[a calculation of effective masses (r²SCAN on HSE06's structure, without spin-orbit coupling)] sodium indate (R-3m, No. 166): smallest principal effective mass of holes = 2.10 m_0, m_h* along the heaviest direction = 14.82 m_0, splitting between the top two valence bands at the VBM = 0.00 eV, smallest splitting between the lowest and next conduction bands near the conduction band minimum = 3.90 eV, smallest energy separation to the next band among states near the valence band maximum = 0.00 eV